Computed values

freestanding (0001)-oriented film of wurtzite GaN (P63mc, 7 cation layers thick), pristine surface; PBEsol on r2SCAN+rVV10 geometries (remark: not checked against measurements; unsure, as the film's gap is nearly or fully closed in r2SCAN+rVV10); difference in vacuum energy level, positively poled face minus negatively poled face: -2.16 eV
Si(111) with a monolayer of H (one on each outermost Si atom), etch step (*Si)GeBr3 + H2O(g) → *SiH + GeBr3(OH)(g) (H2O breaking the last Ge-Si back bond), computational cell spanning 1.15 nm² in the surface plane; transition-state theory on r2SCAN+rVV10 (remark: this method missed its lab check on barriers); log10(r/s⁻¹) for barrier crossing per vacant site from the gas at 1 Torr and 25 °C: -32.0; log10(r/s⁻¹) for barrier crossing per vacant site from the gas at 1 Torr and 250 °C: -17.2; log10(r/s⁻¹) for barrier crossing per vacant site from the gas at 1 Torr and 600 °C: -9.1; log₁₀ of the surface reaction rate constant k (s⁻¹) from the adsorbed state at 25 °C: -26.9; log₁₀ of the surface reaction rate constant k (s⁻¹) from the adsorbed state at 250 °C: -10.6
hafnium monosilicide (HfSi) in Pnma, orthorhombic, (011) surface, outer planes as cut: Si2/Hf2/Hf2/Si2 at depths of 0.0/0.8/1.6/2.4 Å, axes: 6.9 × 3.8 × 5.2 Å; r2SCAN+rVV10//rev-vdW-DF2 (remark: not checked against measurements); surface energy σ: 2.29 J m-2
hydroxylated β-Ga2O3(010), with 5.8 terminal OH and 5.8 bridging OH per nm², reaction O-H* + SnI4 → O-SnI3* + HI (first ligand exchange), 1.37 nm² cell; rev-vdW-DF2//r2SCAN+rVV10 (remark: r2SCAN+rVV10 missed its lab check on barriers; a higher saddle may lie on the way); activation energy from an intermediate: 0.85 eV; saddle-point energy relative to the separated reactants: -0.24 eV; reverse barrier relative to an intermediate state: 0.74 eV; overall energy barrier including desorption (largest rise from any state to a later one): 1.17 eV
yttrium aluminum garnet (Y3Al5O12), Zn-for-Al substitution, 24d site, 4 oxygen neighbours, average distance 1.77 Å, growth conditions that minimize the formation energy, with zinc at -2.19 eV and aluminum at -6.85 eV relative to the pure elements; r2SCAN with HSE06 band edges (remark: not checked against measurements); formation energy at the VBM for charge state +2: 0.89 eV; formation energy at the VBM for charge state -1: 3.15 eV; formation energy ΔE_f with the Fermi level at the center of the bandgap: 0.02 eV
OH- and NH-terminated β-Si3N4(0001) (6.0 OH/nm², 6.0 NH/nm²), reaction Mo(MeCp)(CO)2(NO) → Mo(MeCp)(CO)(NO)* + CO (Mo(MeCp)(CO)2(NO) = dicarbonyl(methylcyclopentadienyl)(nitrosyl)molybdenum), 1.50 nm² supercell, gas pressure 10 Pa; transition-state theory on optB88-vdW//r2SCAN+rVV10 (remark: r2SCAN+rVV10 missed its lab check on sticking probabilities; a lower path may exist; the slab has a lower form; with estimated vibrations); log10 of the rate constant from the adsorbed state in s⁻¹ at 250 °C: -2.0
Ni4P2Y in P42/mnm, tetragonal, relaxed using the r2SCAN functional; HSE06 + Boltzmann transport with a constant mean free path (remark: the same calculation in r2SCAN missed its lab check); ordinary R_H at 295 K (H ∥ a, low-field limit, negative if electron-like): 4.07 ×10⁻¹⁰ m³/C; 295 K low-field ordinary Hall coefficient (B along c, electrons negative, holes positive): 6.11 ×10⁻¹⁰ m³/C; direction-averaged initial slope dρ_H/dB of the ordinary Hall resistivity at 295 K (negative if electron-like): 4.75 ×10⁻¹⁰ m³/C
wurtzite zinc(II) oxide, Pb-for-Zn substitution, charge 0, atom: O with 3 Zn at 1.96 Å and 1 Pb at 2.35 Å, 2.4 Å from the defect; PBEsol ΔSCF on r2SCAN geometries (remark: such values missed their lab check); O 1s core-electron binding energy shift (ΔCEBE) relative to the pristine lattice: -0.46 eV
isolated Mg⁰–Mg⁰ atom pair, different orbitals for different spins, lowest state found; scalar-relativistic CCSD(T) (remark: unlike r2SCAN's); net number of unpaired spins at a separation of 2 Å: 0.00
amorphous InGaZnO4 (cooled at 270 K/ps), O atom (neighbours Zn at 1.97 Å (which has 4 O), In at 2.18 Å (6 O), In at 2.21 Å (5 O), In at 2.27 Å (4 O); 2.56 Å from the defect) at an O vacancy holding one H (charge 0; as H on metal; the missing O was bonded to 2 In and 1 Ga; nearest metals In at 2.0 Å, Zn at 2.2 Å, Zn at 2.6 Å, Zn at 2.7 Å and Ga at 2.9 Å); HSE06 on r2SCAN geometries (remark: a learned potential made the glass; it may ionize in a larger cell); integrated s spin density within the atom's PAW sphere: 0.016 electrons; p spin population ρ_p inside the atom's PAW sphere: 0.071 electrons
amorphous indium-zinc oxide (1:2 In:Zn), O atom (bonded to 3 In and 1 Zn; 3.22 Å from the defect) at an O vacancy (charge 0; the missing O was bonded to 3 In and 1 Zn; nearest metals In at 1.2 Å, Zn at 2.1 Å, In at 2.3 Å, In at 3.1 Å and In at 3.2 Å); HSE06 on r2SCAN geometries (remark: such values missed their lab check; a learned potential made the glass; the structure isn't a minimum in HSE06; the sign means little, as η is near 1); ¹⁷O C_Q: -1.64 MHz
cleavage of the Si–N bond of the silicon nitride cluster model Si(NH2)2F-NH2 by H3PO4 in aqueous solution, associative pathway, 3 additional explicit waters, etchant concentration 1 mol/L; r2SCAN-D4/SMD//B3LYP-D4 (remark: this method missed its lab check; ωB97M-V's Si-N barriers are far below those from measured etch rates); Gibbs free energy of activation ΔG‡ at 25 °C for the greatest climb from the reactants or any previously reached minimum: 43.6 kJ/mol; log10 of the pseudo-first-order Eyring rate constant per bond in s⁻¹ at 25 °C and 1 mol/L etchant: 5.1
V_O in a-In-Ga-Zn-O (In:Ga:Zn = 2:1:1), realization no. 2 of the 171-atom cell; HISS + transition-state theory with r2SCAN prefactors (remark: a learned potential made the glass; not checked against measurements; corrected for the glass's own relaxation); E_a from an Arrhenius fit of the defect diffusivity over 100–400 °C, charge state +2: 0.87 eV; log D_0 (base 10, D_0 in cm²/s) from the Arrhenius relation D = D_0 exp(-E_a/kT), q = +2, 100 to 400 °C: -2.0
SiH3I on the Si/Ti-terminated C54 TiSi2(131) surface (a < b < c setting); rev-vdW-DF2 (remark: this method missed its lab check on binding energies; some starts fell apart, so it may be short-lived); adsorption free energy in the harmonic approximation at 200 °C and 10 Pa: -0.52 eV; adsorption free energy in the harmonic approximation at 300 °C and 10 Pa: -0.26 eV; adsorption free energy in the harmonic approximation at 400 °C and 10 Pa: -0.01 eV
near-surface outward diffusion of atomic H in the Al-terminated RuAl(100) slab, 1.4 H atoms/nm², from the most stable subsurface site within 2.15 Å of the surface to the most stable surface site; r2SCAN+rVV10 on rescaled rev-vdW-DF2 geometries (remark: not checked against measurements; has an imaginary mode, so a lower structure may lie near); E_a (overall, without ZPE): 0.57 eV
rutile TiO2–GeO2 with (001) superlattice ordering, alternating 1 and 1 cation planes, zero stress; r2SCAN+rVV10 (remark: not checked against measurements); excess energy over the rutile end members, 0.5 TiO2 + 0.5 GeO2: 23.0 meV per formula unit
gaseous OCH2CF3⁺, singlet, rearranged, cation of: 2,2,2-trifluoroethoxyl radical; ωB97X-D3(BJ); ZPE: 1.252 eV; ω_min (harmonic): 60 cm-1; ω_max (harmonic): 3239 cm-1
Ge(001)-(2×1) with first-layer atoms of Si and all other surface sites capped by H, reaction Cl* + H* → HCl(g) (recombinative desorption) at neighbouring atoms of two dimers in one row (Si-Cl and Si-H), cell cross-section 2.56 nm² parallel to the surface; HSE06-D3(BJ)//r2SCAN+rVV10 (remark: r2SCAN+rVV10 missed its lab check on barriers; a state with two lone dangling bonds may have a lower, spin-polarized form; the saddle may be that of another motion); activation barrier: 2.88 eV; reverse reaction barrier relative to the adsorbed product state: 0.00 eV; overall energy barrier including desorption (largest rise from any state to a later one): 3.14 eV
monoclinic zirconium dioxide in P21/c, monoclinic, C-for-O substitution complexed with a Mg-for-Zr substitution, charge +4, at a 3-fold site of O, C1 symmetry, local vibrational mode: the 3rd highest of 3, mostly of atoms other than the defect's C; r²SCAN (remark: its lab check passed, but had no case like this); harmonic isotopic shift Δν relative to ¹²C on ¹³C labeling of the defect's C atom: -1.5 cm-1
gaseous AlCl(NHMe), name: chloro(methylamido)aluminium; ωB97X-D3(BJ); ZPE: 1.528 eV; ω_min (harmonic): 123 cm-1; ω_max (harmonic): 3621 cm-1
dinickel silicide (Ni2Si) in Pnma, orthorhombic, (101) surface, outer planes as cut: Si/Ni/Ni/Ni at depths of 0.0/0.2/0.3/0.7 Å, axes: 5.0 × 3.7 × 7.0 Å; optB88-vdW//rev-vdW-DF2 (remark: not checked against measurements); work function: 4.94 eV [experiment: Ni2Si (Pnma): work function 4.94 eV]
toluene adsorbed on hydroxylated α-Al2O3(0001), with 15.3 bridging OH per nm², coverage 0.73 per nm², intact; r2SCAN+rVV10; Q_Bader(adsorbate), net: 0.03 e; adsorption-induced vacuum level shift: 0.09 eV
a-HfO2 slab with 6.7 surface OH per nm², reaction Hf(NMe2)4 → HfC8H24N4(H)* (in which the surface's O-H bond parts, with what it took from the surface in brackets; Hf(NMe2)4 = tetrakis(dimethylamido)hafnium) at a full inhibitor layer of iodoethane (bound by EtI → C2H5* + I*; 1.7 per nm²), less one molecule per cell,, cell footprint 1.19 nm²; HSE06-D3(BJ)//r2SCAN+rVV10 (remark: not checked against measurements; one patch of a glass that a learned potential made); ΔE_rxn (separated reactants → adsorbed products): -2.34 eV
zinc-blende boron arsenide, Sb-for-B substitution, defect charge +1, spin moment 1 μ_B, phonon-electron scattering not included; HSE06 (partly with r2SCAN force constants) + T-matrix and Boltzmann transport (remark: the same calculation in r2SCAN missed its lab check on dopants that give free carriers; leaves out scattering by the defect's spin or reorientation; from a small supercell, whose images affect the defect strongly); κ_L at 300 K with 1 × 10¹⁷ defects/cm³: 1580 W m-1 K-1; κ_L at 300 K with 1 × 10¹⁸ defects/cm³: 1300 W m-1 K-1; κ_lat(300 K) at a defect concentration of 1×10¹⁹ cm⁻³: 529 W m-1 K-1; phonon thermal conductivity at 300 K and a defect density of 1 × 10²⁰ cm⁻³: 116 W m-1 K-1
quartz (silicon dioxide) in P3221, trigonal, Re-for-Si substitution, charge -1, spin 2, about C2 symmetry, nucleus: Si with 4 O at 1.57 to 1.63 Å, 3.31 Å from the atom with the most spin, mean of 2 alike; PBEsol on HSE06 geometries (remark: the ground state is unsure); integrated spin magnetization in the atom's Voronoi volume: 0.019 electrons
the reaction MoO2Cl2* → MoO2Cl* + Cl* on Si-terminated tetragonal MoSi2(112) precovered with 8.1 Cl per nm², 1.24 nm² cell; harmonic transition-state theory on rev-vdW-DF2 (remark: this method missed its lab check on clean surfaces' barriers; the layer has a lower arrangement that the search missed; the surface itself rearranges; the layer rearranges into a higher form than its reference, and a lower one may exist; may include a further rebuilding of the surface; no saddle was found on the path; may be too fast, as any rise to the separated fragments isn't counted); log10 of the reactive uptake coefficient at 300 °C, excluding site blocking by the layer: -1.2
dissociation of SnCl2I into SnClI and Cl in the gas phase; CCSD(T)//ωB97X-D3(BJ) (remark: not checked against measurements); bond dissociation energy at 0 K: 1.93 eV
bare TiN(100), tetrakis(dimethylamido)zirconium adsorbed on a full inhibitor layer of aniline (bound by aniline → C6H6N* + ½ H2; 4.5 per nm²), 1.78 nm² cell; r2SCAN+rVV10 (remark: not checked against measurements; its electronic state is in doubt); non-dissociative adsorption energy (negative if bound): -0.69 eV
dissociation of adsorbed Rh(CH2CHCHCH2) into adsorbed Rh(CH2CHCCH2) and H on Rh(111); optB88-vdW//rev-vdW-DF2 (remark: this method puts whole depositions too far uphill); reaction energy relative to isolated adsorbed species, without coadsorbate interactions: -0.02 eV
Cu4Si2Zr3 in P-62m, hexagonal, relaxed using the r2SCAN functional; r²SCAN; G/A (ballistic) across (0001): 0.237 ×10¹⁵ S/m²; G/A (ballistic) across (10-10): 0.232 ×10¹⁵ S/m²; G/A (ballistic) across (11-20): 0.228 ×10¹⁵ S/m²; G/A (ballistic) across (10-11): 0.248 ×10¹⁵ S/m²
reaction Ru(cyclo[C(C(CH3)2)CHCHC(CH3)CHCH])(tmm)* → Ru(tmm)* + cyclo[C(C(CH3)2)CHCHC(CH3)CHCH]* on Ru(0001), tmm: trimethylenemethane; rev-vdW-DF2 (remark: this method missed its lab check); E_a from the adsorbed reactant: 0.81 eV
aqueous reaction in which HF breaks the Ge-Ge bond of the Ge model cluster GeH2F-GeH3, associative pathway, 3 additional explicit waters, etchant concentration 1 mol/L; PBE0-D3(BJ)/SMD//B3LYP-D4 (remark: this method missed its lab check; ωB97M-V's barriers for Ge and SiGe are far above those from measured etch rates); Gibbs free energy of activation ΔG‡ at 25 °C for the greatest climb from the reactants or any previously reached minimum: 139.2 kJ/mol; log10 of the pseudo-first-order Eyring rate constant per bond in s⁻¹ at 25 °C and 1 mol/L etchant: -11.6